Simulation summary

| formula | symmetry | case | functional | result |
|---|---|---|---|---|
| ganomalite (Ca5Pb9MnSi9O33) | - | - | r2SCAN+U | valence band effective density of states Nv at 300 K 8.2e+20 per cm³; ΔE to next VB (same spin) 0.00 eV; energy distance to the opposite-spin VBM 0.84 eV |
| Ir1 Pd1 Rh1 | Pmmn | iridium-193 Mössbauer spectra | r2SCAN | Ir isomer shift δ (vs. Ir metal) 0.39 mm/s |
| Bi2 Ca1 O8 Pu1 | Cmmm | - | r2SCAN | net magnetic moment μ 0.0 μB per atom |
| Rb2AcOsO6 | Fm-3m | - | r2SCAN | absolute local spin moment on Os including SOC 0.36 μ_B; net spin magnetisation including spin-orbit coupling 0.83 μB per formula unit |
| Rb2AsO3F | Pnma | - | r2SCAN | principal component of the electric field gradient at the arsenic site 23.5 ×10²¹ V/m²; As quadrupolar asymmetry parameter ηQ 0.03; abs(CQ) for As 177 MHz; As NQR frequency ν_NQR (highest line) 88.3 MHz; principal component of the electric field gradient at the fluorine site 15.1 ×10²¹ V/m²; F quadrupolar asymmetry parameter ηQ 0.02 |
| Ir1 Rh1 Sc2 | P4/mmm | - | r2SCAN | formation enthalpy -1.1 eV atom⁻¹ |
| Ba3Au2Ga4 | C2/m | - | r2SCAN | n(Ga 4p) per atom summed over filled states 2.7; Ga 4p-band center vs. EF (occupied states) -2.12 eV |
| Se5 Te1 Y4 | C2/m | - | r2SCAN+rVV10 | hole eff. mass (26° from [101]) 0.35 m_e; hole eff. mass (b direction) 1.1 m_e; hole eff. mass (15° from [10−1]) 2.3 m_e |
| Bi2SnS4 | C2/m | - | r2SCAN+rVV10 | n(S 3p) per atom summed over filled states 4.7; occupied S 3p band centre relative to the VBM -3.11 eV |
| Cs3CmSb2O6 | P-3m1 | - | r2SCAN | me* in the ab plane 1.3 m_e; electron effective mass along [001] 4.6 m_e |
| Cs1 F5 Mg1 Pd1 | Imma | - | r2SCAN+SOC | r2SCAN-calculated gap including spin-orbit effects 1.25 eV |
| Ga2 Ir1 Sr1 Zn1 | P4/mmm | - | r2SCAN | d(log moment)/d(log volume) 3.11; bulk modulus of elasticity 84.7 GPa |
| C14H12CdO7 | Ima2 | - | r2SCAN+rVV10 shifted to the HSE06 gap | energy at which direct absorption first reaches 1 per micrometre 4.30 eV; calculated absorption threshold measured from the band-gap energy 0.01 eV; energy at which direct absorption first reaches 10 per micrometre 4.30 eV; α at 589 nm (direct transitions only) 0.00 per μm; photovoltaic efficiency limit of a 0.5 μm film from direct optical transitions 0.0 % |
| Ag1 Ba1 Mg1 Zn2 | Imm2 | - | r2SCAN | n(Ba 5p) per atom summed over filled states 6.0; Ba 5p-band center vs. EF (occupied states) -13.84 eV; n(Ag 4d) per atom summed over filled states 9.9; Ag 4d-band center vs. EF (occupied states) -5.19 eV; n(Zn 3d) per atom summed over filled states 10; Zn 3d-band center vs. EF (occupied states) -7.36 eV |
| MgPdZn4 | F-43m | - | r2SCAN | N_4d(EF) of Pd in states/(eV·Pd atom) 0.14; N_3d(EF) of Zn in states/(eV·Zn atom) 0.004 |
| C9H3Cl4NO2 | P212121 | - | r2SCAN+rVV10 | formation enthalpy -0.2 eV atom⁻¹ |